Calculated properties

Tl2Se [P63/mmc]
functional: r2SCAN+rVV10
vacuum level difference across the freestanding monolayer: 0.00 eV